Simulation summary

Q: What does r2SCAN+rVV10 give for a tetragonal CdGeAs2 (110)/trigonal CaMg2N2 (10-11) junction?
A: The work of separation is 0.824 J/m², the shortest distance across is 2.00 Å and the interface dipole is 2.05 eV.

Task: estimate the r2SCAN+rVV10 result for a tetragonal Sn (110)/hexagonal Ta3AlC2 (0001) junction.
Answer: work of separation 3.29 J/m², shortest distance across 2.86 Å and contact potential -0.565 eV

Q: What does r2SCAN+rVV10 give for a cubic PrH2 (111)/rhombohedral KNdTe2 (10-14) junction (remark: this method failed a lab check: work of separation)?
A: The work of separation is 0.673 J/m².

Task: estimate the r2SCAN+rVV10 result for P-3m1 Pr2O3(0001) on P42/mnm MgSb2O6(001).
Answer: work of separation 1.90 J/m², shortest distance across 1.94 Å and interface dipole -1.09 eV

Q: What does r2SCAN+rVV10 give for a TaN (10-10) [P-6m2]/orthorhombic KAs (001) junction (remark: this method failed a lab check: work of separation)?
A: The work of separation is 0.697 J/m².

Task: estimate the r2SCAN+rVV10 result for a film of Ru (0001) on La2SiO5 (−101) (X1 oxyorthosilicate structure) (remark: this method failed a lab check: a work of adhesion's change between two substrates).
Answer: work of separation 1.35 J/m², work of adhesion (at most twice the metal's surface energy) 1.35 J/m² and contact angle 126 degrees

Task: estimate the r2SCAN+rVV10 result for an orthorhombic V3B4 (001)/hexagonal YB2 (10-11) junction.
Answer: work of separation 3.88 J/m², shortest distance across 1.78 Å and contact potential 0.542 eV

Q: What does r2SCAN+rVV10 give for a rhombohedral Ge4As2Te7 (0001)/4H-CdBr2 (0001) [4H polytype] junction?
A: The work of separation is 0.254 J/m², the shortest distance across is 3.99 Å and the interface dipole is 0.0528 eV.

Q: What does r2SCAN+rVV10 give for a B1 LiH (100)/cubic GaP (110) junction?
A: The work of separation is 0.597 J/m², the shortest distance across is 1.70 Å and the interface dipole is -1.67 eV.

Task: estimate the r2SCAN+rVV10 result for Pnnm In4Se3(100) on Pm-3m SrTiO3(100).
Answer: work of separation 0.898 J/m², shortest distance across 2.11 Å and interface dipole 2.04 eV

Task: estimate the r2SCAN+rVV10 result for a cubic HfC (100)/hexagonal Zr (0001) junction.
Answer: work of separation 3.07 J/m², shortest distance across 2.29 Å and contact potential -0.163 eV

Q: What does r2SCAN+rVV10 give for an AlB2-type YbSi2 (10-11)/orthorhombic Sb2S3 (100) junction (remark: this method failed a lab check: work of separation)?
A: The work of separation is 0.584 J/m².

Task: estimate the r2SCAN+rVV10 result for a normal spinel MgIn2S4 (100)/tetragonal SrWO4 (001) junction.
Answer: work of separation 0.614 J/m², shortest distance across 2.32 Å and interface dipole 1.77 eV

Q: What does r2SCAN+rVV10 give for a face-centered cubic Au (110)/rhombohedral Ge4As2Te7 (0001) junction (remark: this method failed a lab check: work of separation)?
A: The work of separation is 1.06 J/m².

Q: What does r2SCAN+rVV10 give for Fm-3m NaCl(100) on R-3m NaLuS2(0001), fit 2?
A: The work of separation is 0.363 J/m², the shortest distance across is 2.53 Å and the interface dipole is 1.69 eV.

Q: What does r2SCAN+rVV10 give for a rhombohedral Ba3Nb2O8 (0001)/cubic ThO2 (111) junction?
A: The work of separation is 0.667 J/m², the shortest distance across is 2.33 Å and the interface dipole is -2.13 eV.